- Ti5Nb3N8 (P-1, triclinic), vanadium incorporated on the Nb sublattice (site 1 of 2), 1 out of 6: PBEsol substitution energy E_sub 0.05 eV
- CrAl(001) slab (P4/nmm, tetragonal), film thickness 11.6 Å: PBEsol electron work function 3.44 eV